Calculated properties

When an O vacancy in TiCaGeO5 (space group C2/c, no. 15) (on the 4e position, fractional coordinates 0, 0.07, 0.25) is calculated with r2SCAN with HSE06 band edges (remark: further charges may be stable; By its imaginary polar vibration the perfect crystal would distort at 0 K, and these numbers are for the undistorted form), the free-to-bound emission linewidth at 300 K (hole capture in charge state +1) is 0.69 eV.

We ran HSE06 hybrid DFT on a complex of N on a lattice site and N on a lattice site in Ge and found that its E_b (> 0 is attractive) for Fermi energy at the valence band edge is 1.55 eV, its E_b (> 0 is attractive) for Fermi energy at mid-gap is 2.16 eV, its E_b (> 0 is attractive) for Fermi energy at the conduction band edge is 1.42 eV and its E_b (> 0 is attractive) for neutral pair from neutral constituents is 2.16 eV.

We ran r2SCAN meta-GGA on a (001)-oriented surface of Pd2LaSbP (space group P4/nmm, no. 129) (top layer half a plane of La, then Sb) and found that its work function φ is 2.76 eV.

When an Er vacancy in MoErO4F (space group P2_1/c, no. 14) (optimal growth conditions for forming the defect) is calculated with r2SCAN with HSE06 band edges, the E_form (E_F at midgap) is 4.77 eV.